At the DFT-r2SCAN level, Hf5NiSn3 in #193 shows a bulk modulus B0 of 126 GPa.
At the r2SCAN+rVV10 level, 57Fe Mössbauer spectroscopy of C41H35FeNP2 in #1 shows a Fe Mössbauer isomer shift with respect to α-iron of 0.08 mm/s, a quadrupole splitting ΔEQ of Fe of 1.29 mm/s, an EFG Vzz (Fe) of 7.43 ×10²¹ V/m² and an EFG asymmetry parameter η at the Fe site of 0.53.
According to r2SCAN+rVV10, Cs3US4 in #65 has an atomic volume of 34.6 Å³/atom.
According to DFT-r2SCAN, TiMoGa in #139 has an EFG Vzz (Ti) of -2.60 ×10²¹ V/m², an EFG asymmetry parameter η at the Ti site of 0.00, a magnitude of the Ti quadrupole coupling constant of 15.5 MHz, a highest Ti NQR frequency of 3.33 MHz, an EFG Vzz (Mo) of -4.23 ×10²¹ V/m² and an EFG asymmetry parameter η at the Mo site of 0.20.
At the r2SCAN shifted to the HSE06 gap level, Li2TlHgF8 in #119 shows a static refractive index n(0) of 1.88, an ε_inf of 3.54, a n at 589 nm of 1.75, a birefringence Δn at long wavelengths of 0.473, a birefringence Δn at 589 nm of 0.155 and a direct absorption onset at α = 1 μm⁻¹ of 1.87 eV.
According to DFT-r2SCAN, In3Ga12Sn in P4/mmm has a number of electrons in occupied 4p states per Ga atom of 1.8, a centre of gravity of the occupied Ga 4p states with respect to the Fermi energy of -3.98 eV, a number of electrons in occupied 5s states per Sn atom of 1.4, a centre of gravity of the occupied Sn 5s states with respect to the Fermi energy of -6.61 eV, a number of electrons in occupied 5p states per Sn atom of 2.2 and a centre of gravity of the occupied Sn 5p states with respect to the Fermi energy of -3.95 eV.
According to DFT-r2SCAN, SrPt2O4 in P-1 has a size of the spin moment per platinum atom with spin-orbit interaction included of 0.02 μ_B.
According to r2SCAN shifted to the HSE06 gap, Na2SnGeO4 in #31 has a static refractive index n(0) of 1.90, an ε_inf of 3.62, a n at 589 nm of 1.98, a birefringence Δn at long wavelengths of 0.149, a birefringence Δn at 589 nm of 0.185 and a constringence of 16.